Calculations on Ar bound to the Al vacancy in trigonal Al$_3$Ni$_2$ [P$\bar{3}$m1] (the lowest of the inequivalent Al sites, Ar next to 5 Al and 2 Ni, host Ni displaced off the lattice sites) with r2SCAN meta-GGA yield a closest Ar-Al contact of 2.48 Å, a closest Ar-Ni contact of 2.87 Å, an off-center displacement of Ar from the vacancy at the nearest ideal Al site of 1.06 Å and a separation between the argon atom and the closest vacant nickel lattice site of 1.5 Å.